Calculated properties

SnSeO (P31), +1% biaxial strain in the (0001) plane
functional: mBJ
hole effective mass (harmonic mean over directions): 1.823 mₑ

In7GaSe5S3 (P3m1, No. 156)
functional: r2SCANh
calculated lowest direct bandgap: 1.280 eV

Ru5Co3 (Im-3m)
functional: PET-OMat-S (machine-learned potential)
remark: without LO-TO splitting
maximum zone-center phonon frequency (no LO-TO splitting): 244 cm⁻¹

Sr2Rh4NiP3 (P-4m2, No. 115)
functional: PBEsol
ΔE_f: -0.79 eV/atom

K2SCl4Br2 (I4/mmm, No. 139)
functional: PBEsol
orientationally averaged electronic relative permittivity ε_r,∞: 4.343
directionally averaged long-wavelength refractive index: 2.084
n_e − n_o: 0.183

Ge7Si6C (R3m, No. 160)
functional: MS1
calculated bandgap energy: 0.00 eV

C6H6N2O2Te (P-1)
functional: SG4
hole effective mass (harmonic mean over directions): 2.310 mₑ

Hf2Sn3Se10 (P-3m1)
functional: MS-B86bl
remark: doubtful: it includes the strain energy of another functional's geometry
ΔE_f: -0.69 eV/atom